DFT results

Calculations on Bi on Ga's site in luzonite Ga3AlAs4 (P-43m) (an ordered alloy) with DFT-HSE06 yield a minimum Bi–As interatomic distance in charge state +2 of 2.66 Å, a displacement of Bi from the lattice site in charge state +2 of 0.00 Å, a minimum Bi–As interatomic distance in charge state +1 of 2.73 Å and a displacement of Bi from the lattice site in charge state +1 of 0.01 Å.